With RPBE on r2SCAN geometries, we obtain for Ti migration by the vacancy mechanism in Mo3Si [Pm-3n] (on Mo's site, paired with a vacancy of Mo, rich limits set by the pure elements or spontaneous vacancies, ignoring other compounds) (remark: the same calculation in r2SCAN missed its lab check; diffusion in real samples may be far faster) a Q with thermal equilibrium vacancies (Mo-rich limit) of 5.01 eV and a Q with thermal equilibrium vacancies (Si-rich limit) of 4.60 eV.
Calculations on the gas-phase reaction Ru(C2H5)Cp(CO)2 + Si(NH2)(OSiH3)3 → Ru(NH2)Cp(CO)2 + Si(OSiH3)3(CH2CH3) (second reactant: a molecular model of an amino group on oxide; surface modeled: silicon oxynitride) with ωB97M-V//ωB97X-D3(BJ) (remark: not checked against measurements; part of the path wasn't followed, so the barrier may be higher) yield an activation enthalpy ΔH‡ at 298 K for the singlet pathway from isolated reactants of 227.7 kJ/mol.
With r2SCAN+rVV10, we obtain for HfO₂ in the monoclinic P21/c structure, Sr content 3.12% of cation sites, oxygen-vacancy content 1.56% compensating and 3.12% uncompensated, per oxygen site (fully relaxed, single Hf₃₁SrO₆₁ SQS) an angle between the a and c axes of the monoclinic cell (β) of 98.9 deg and a cell volume per cation of 34.26 Å^3.
Calculations on Ge on the Zr site adjacent to Ge on the Zr site in monoclinic ZrO₂ (most stable configuration of each charge state) with DD-r2SCAN (remark: not checked against measurements) yield a P_min (q = 0), lowest principal value of the elastic dipole tensor P_ij (P > 0 for expansion) of -20.7 eV, a median of the three elastic dipole tensor eigenvalues for the defect with charge 0 (positive when the crystal tends to expand) of -12.3 eV and a largest principal value of the elastic dipole tensor in charge state 0 (positive for lattice expansion) of 3.0 eV.
Calculations on an ordered alloy with Al on 1 of 16 Mo sites in Mo [Im-3m] (neutral Mo15Al cell of symmetry Pm-3m, in tension along [100], other stresses relaxed) with GGA-PBEsol (remark: not checked against measurements; earlier instabilities weren't tested) yield an ideal tensile strength σ_ideal at the first Cauchy stress maximum of 26.0 GPa, a critical engineering strain ε_c at peak tensile stress of 12.5 % and an ideal tensile strength change (σ_alloy − σ_host)/σ_host of -13.8 %.
With optB88-vdW//rev-vdW-DF2, we obtain for the reaction Ir(EtCp)(cod)* → Ir(cyclo[C(CHCH3)CHCHCHCH])(cod)* + H* on Ir(211) precovered with 1.1 (EtCp) per nm² (1.82 nm² cell, cod: 1,5-cyclooctadiene) (remark: the same calculation in rev-vdW-DF2 missed its lab check on clean surfaces' barriers; the layer rearranges into a higher form than its reference, and a lower one may exist; the search may have missed a lower arrangement of the layer; any barrier to entering the layer is left out) a transition-state energy relative to the gas-phase reactant of -2.73 eV.
Calculations on the reaction C2H2(g) → C2H2* (addition to dangling bonds; one C atom bonds to each site) at two top atoms that face each other across a trough (bare Si and bare Si) on otherwise H-terminated Si(110) (surface supercell of 1.25 nm²) with r2SCAN+rVV10 yield a zero-point correction to E_a from the adsorbed state of -0.02 eV, a ΔE_ZPE of the TS with respect to the separated reactants of -0.01 eV, a change in zero-point energy on adsorption, before reaction of 0.01 eV and a zero-point energy correction to the reaction energy from the separated reactants to the product of 0.14 eV.
With HISS, we obtain for a N vacancy defect adjacent to P on the N site in GaN (spin state with total moment 1 μB for defect charge 0 and 0 μB for defect charge -1) (remark: such values missed their lab check) a Franck–Condon energy E_FC in final charge state 0, from the ground-state geometry of initial charge state -1 of 0.79 eV, a Huang–Rhys factor for lattice relaxation after the charge-state change -1 → 0, evaluated in charge state 0 of 26, a ħω_eff, charge state q = 0, along the 0/-1 configuration coordinate of 26 meV, a Franck–Condon energy E_FC in final charge state -1, from the ground-state geometry of initial charge state 0 of 0.80 eV, a Huang–Rhys factor for lattice relaxation after the charge-state change 0 → -1, evaluated in charge state -1 of 24 and a ħω_eff, charge state q = -1, along the 0/-1 configuration coordinate of 29 meV.
Calculations on a Zn atom (bonded to 4 O at 1.94 to 2.02 Å) in amorphous In-Zn-O with In:Zn = 1:1 (defect-free, melt-quenched sample 6) with r2SCAN with semicore states (remark: such values missed their lab check; a learned potential made the glass) yield a nuclear quadrupole coupling constant C_Q of ⁶⁷Zn of 20.0 MHz.
With r2SCAN+rVV10//rev-vdW-DF2, we obtain for the reaction Rh(C2H4)2(Cp)* → Rh(cyclo[CCHCHCHCH])(C2H4)2* + H* on Rh(111) precovered with 7.6 CO per nm² (A = 1.57 nm²) (remark: the same calculation in rev-vdW-DF2 missed its lab check on clean surfaces' barriers; any barrier to entering the layer is left out; the slab's lower magnetic state isn't used) a transition-state energy relative to the gas-phase reactant of -1.64 eV.
Calculations on B diffusion along the coherent interface of W(001) with TiN(001) (near-coincidence 1:1 cell, rotated through 0°, TiN layer under 5.9% and 5.9% in-plane strain) with r²SCAN (remark: this method missed its lab check; an idealized interface) yield a segregation energy relative to the most stable site in bulk W (negative = favourable) of -1.56 eV.
With LAK on r2SCAN geometries, we obtain for a Zn atom (bonded to 4 O at 1.98 to 2.05 Å) in amorphous In-Ga-Zn oxide (In:Ga:Zn = 5:1:3) (defect-free, quenched sample 5) (remark: such values missed their lab check; a learned potential made the glass; the sign means little, as η is near 1) a nuclear quadrupole coupling constant C_Q of ⁶⁷Zn of 16.3 MHz.